{"formula": "rhombohedral Hg5Se2Te3", "sg": "R3m, rhombohedral", "case": "uniaxially strained by +0.75% along [1-100]", "xc": "Stillinger-Weber (force field)", "energy difference ΔE with respect to the unstrained lattice [meV/atom]": 0.249, "uniaxial tensile stress (negative in compression) [GPa]": 0.321}
{"formula": "hexagonal InMn", "sg": "P6/mmm, hexagonal", "case": "uniaxially strained by +1% along [11-20]", "xc": "SevenNet-0 (machine-learned potential)", "energy difference ΔE with respect to the unstrained lattice [meV/atom]": 0.536, "uniaxial tensile stress (negative in compression) [GPa]": 0.868}